First-principles data

| crystal | space group | case | functional | remark | result |
|---|---|---|---|---|---|
| BiSbTe<sub>3</sub> | - | two-dimensional structure | PBE+D3(BJ) | - | IP 5.08 eV |
| SnPbS<sub>2</sub> (tin lead sulfide) | #123 | (1 1 0)-oriented surface, 5.8 Å thick layer | PBEsol | - | average nearest-neighbor distance 2.595 Å; z<sub>max</sub> − z<sub>min</sub> of the slab's atomic positions 2.944 Å; smallest interatomic separation 2.539 Å |
| KLaTi<sub>2</sub>O<sub>6</sub> (potassium lanthanum titanium oxide) | #121 | - | PBEsol | without LO-TO splitting | highest optical phonon frequency at Γ 806 cm⁻¹ |
| In<sub>2</sub>ClBr | #38 | two-dimensional structure, 3-layer | vdW-DF-cx | doubtful | CBM depth below vacuum 3.11 eV |